- MoWO6 [Pmn2_1, No. 31], two-dimensional crystal, thickness of 3 layers: GGA-PBE (remark: doubtful) ionization energy 7.89 eV
- TiC2O6 [C222, No. 21]: GGA-PBEsol mean electronic relative permittivity 3.916, long-wavelength refractive index (mean over directions) 1.979
- Bi2AlIn [Amm2, No. 38]: r²SCAN calculated band gap 0.00 eV
- Sn2ZnCdO6 [R3, No. 146], Al_Sn center (site 1 of 2), substitution level 1/8: GGA-PBEsol lattice constant a 5.371 Å, lattice constant c 14.36 Å, mean distance from the doped site to its 6 nearest neighbours 1.948 Å, change in volume per atom -1.966 %
- (001) GaYO3 surface [C2/m, No. 12], 12.0 Å slab: GGA-PBEsol surface energy 1.56 J/m²
- C49 TiSi2 [Cmcm], (001) surface, 7.1 Å film: optB88-vdW (remark: doubtful: it includes the strain energy of another functional's geometry) surface energy 1.65 J/m²
- phenacite-type Ge3N4, neutral N_i center, cell size N_atoms = 28: HSE06@PBE calculated widest gap near the Fermi level 1.799 eV, calculated gap between filled and empty levels 1.799 eV, net spin moment of the cell 1 μB, largest spin moment on one atom 0.172 μB
- (110) PtAu surface [P4/mmm, No. 123], 9.9 Å slab: GGA-PBEsol work function 5.67 eV
- BaBi2Cl8 [C2/m]: GGA-PBEsol hole mass (harmonic mean over directions) 1.200 m_e
- Zn3S2Se [P3m1, No. 156], In_Zn center (site 6 of 6), substitution level 1/18: GGA-PBEsol (remark: doubtful: the cell isn't fully relaxed) substitution energy 1.79 eV
- In2AlSb3 [I-4m2]: GGA-PBE (remark: doubtful: the gap is so narrow that the bands may be crossed or inverted) calculated band gap 0.04 eV
- SnGeSeTe [R3m], (11-20) surface, 4.2 Å film: GGA-PBE calculated band gap 0.79 eV
- GaInAs2 [P3m1, No. 156], S_As center (next to 1 Ga and 3 In), substitution level 1/18: GGA-PBEsol calculated gap between filled and empty levels 0.000 eV
- Cs4SnTe4 [P-43m]: PET-OMAD-S (machine-learned potential) shear modulus (Hill average) 4.74 GPa, Young's modulus (Hill average) 12.19 GPa, elastic constant C11 18.97 GPa, elastic constant C12 4.68 GPa, elastic constant C44 3.59 GPa, highest zone-centre vibration of the computed cell 179.2 cm⁻¹
- MoVS4 [P-6m2], Bi substituting for Mo, 1 in 4: PBE+D3(BJ) lattice constant a 3.252 Å, lattice constant c 11.62 Å, mean distance from the doped site to its 6 nearest neighbours 2.627 Å, change in volume per atom 5.199 %
- HfWO4 [Cmmm], (010) surface, 10.5 Å film: GGA-PBE surface energy 0.87 J/m²